Computed values

PET-MAD-S 1.6 (machine-learned potential) run on SnRaLiNaSe4 in #82 finished: incompressibility = 29 GPa
PET-MAD-S 1.6 (machine-learned potential) run on Sr2NF in Fd-3m finished: incompressibility = 60 GPa